Simulation summary

With rev-vdW-DF2, we obtain for the reaction CC(O)CO* → CCO* + CO* on Mo(111) (remark: this method missed its lab check) a forward activation barrier from the adsorbed reactant of 0.60 eV.

Calculations on the reaction HI* + O* → OH* + I* on Si-terminated IrSi(011) (axes b < a < c) with RPBE//rev-vdW-DF2 (remark: not checked against measurements) yield a ΔE of reaction with adsorbates at infinite separation of -2.66 eV.

Calculations on a Ga atom (bonded to 4 O; 3.22 Å from the defect) at an O vacancy holding one H (charge +1; as H on metal; the missing O was bonded to 2 In and 1 Zn; nearest metals In at 1.9 Å, In at 2.2 Å, Zn at 3.0 Å, Ga at 3.2 Å and In at 3.7 Å) in amorphous phase of In-Ga-Zn-O with 3:1:1 cation stoichiometry with DFT (r2SCAN) (remark: such values missed their lab check; a learned potential made the glass; includes a lasting rearrangement of the glass) yield a ⁷¹Ga C_Q of -18.4 MHz and a η_Q of 0.27.

Calculations on a fluorine–fluorine defect pair (F_i–F_i) in Si (charge 0, atom: Si with 2 F at 1.74 to 2.13 Å and 3 Si at 2.32 to 2.36 Å, 1.7 Å from the defect) with r²SCAN ΔSCF (remark: such values missed their lab check; one k-point can split like atoms by about 0.3 eV; the frozen core may make Si's shifts 10 to 20% too large) yield a Si 2p core-electron binding energy shift (ΔCEBE) relative to the pristine lattice of 1.24 eV, an initial-state term of ΔE_B(Si 2p) (defective minus perfect crystal) of 1.01 eV and a final-state contribution to the Si 2p core-level shift relative to the perfect crystal of 0.23 eV.

With HSE06+rVV10 on r²SCAN+rVV10 geometries, we obtain for 1H-WSe2 monolayer, free-standing, with two side-by-side Se vacancies in the upper Se plane and one Mo atom (remark: not checked against measurements; the top is a crossing of two electronic states; from below, a trap on the path costs more to leave; assumes that the spin changes freely) an E_a for penetration of the sheet from above, from the landing site of 3.57 eV and an E_b(bottom→top) through the sheet, referenced to the landing site of 0.43 eV.

Calculations on the Mo-terminated A15 Mo3Si(001) / 7 atomic planes of N-terminated rock-salt TiN(111) / Mo-terminated A15 Mo3Si(001) junction (listed from the bottom up, matched at 3:10:3 surface cells, strained by up to 3.9%, close-packed rows parallel) with DFT (r2SCAN) (remark: an idealized interface; a lower structure may exist) yield an out-of-plane separation Δz between the adjoining surfaces of TiN and the lower Mo3Si of 1.24 Å, a shortest Si–N interatomic distance at the lower Mo3Si/TiN interface of 1.79 Å, a shortest Si–Ti interatomic distance at the lower Mo3Si/TiN interface of 2.71 Å, a shortest Mo–N interatomic distance at the lower Mo3Si/TiN interface of 1.97 Å and a shortest Mo–Ti interatomic distance at the lower Mo3Si/TiN interface of 2.78 Å.

With hybrid DFT (HSE06), we obtain for P on O's site in monoclinic HfO2 (P21/c) (on the O site with 3 Hf neighbours at a mean 2.08 Å, net spin 0 μB at charge +7 and 1 μB at charge +6) (remark: it has rearranged away from the named sites; one charge is never the lowest (negative U); an unsure charge correction; other motions may carry the capture; such barriers missed their lab check, and real ones can be far lower) a Marcus-theory energy barrier to electron capture, initial charge +7 of 0.10 eV.

Calculations on an O atom (neighbours In at 2.06 Å (which has 6 O), In at 2.08 Å (5 O), In at 2.09 Å (5 O); 2.51 Å from the defect) at interstitial H (charge 0; as H on metal; nearest metals Ga at 2.2 Å, Ga at 2.9 Å, In at 3.1 Å, Ga at 3.3 Å and Ga at 3.3 Å) in amorphous InGaO_x (In/Ga = 1/5) with HSE06 on r²SCAN geometries (remark: a learned potential made the glass; the structure isn't a minimum in HSE06; this form is never the stable one in HSE06) yield a site-projected s spin magnetisation (PAW sphere) of 0.002 electrons and a p component of the local spin magnetization in the PAW sphere of 0.021 electrons.

Calculations on wz-GaN with a cation-site B concentration of 4.17% ((0001) film, +2% epitaxial strain, one Ga46B2N48 SQS supercell, single-domain state) with r²SCAN+rVV10 (remark: not checked against measurements) yield an e33 of 0.99 C m⁻², an e31 of -0.23 C m⁻², an e15 of -0.16 C m⁻² and a thin-film piezoelectric stress constant e31,f (clamped) of -0.47 C m⁻².

With r²SCAN + Boltzmann transport with a constant relaxation time, we obtain for A15 Nb3Os (cell and coordinates from the r²SCAN meta-GGA) (remark: this method missed its lab check on Hall coefficients for a constant mean free path) an ordinary R_H at 295 K (low-field limit, negative if electron-like) of -0.022 ×10⁻¹⁰ m³/C.

Calculations on the gas-phase dissociation SnCl2(OMe)⁻ → SnCl(OMe) + Cl⁻ with ωB97M-V//ωB97X-D3(BJ) (remark: not checked against measurements) yield a dissociation energy D_0 of 2.04 eV.

Calculations on Mo(CO)6 adsorbed on TiN(111) with θ(O) = 1 at the next N sites and θ(H) = 1/3 on top of the O (surface cell area 0.93 nm²) with transition-state theory on r²SCAN+rVV10 (remark: not checked against measurements) yield an Arrhenius E_a for molecular desorption at 250 °C of 0.41 eV, a log10(A_des / s⁻¹) for molecular desorption at 250 °C of 16.8, a log10 k_des (k_des in s⁻¹) for desorption of the intact molecule at 150 °C of 11.9 and a log10 k_des (k_des in s⁻¹) for desorption of the intact molecule at 250 °C of 12.9.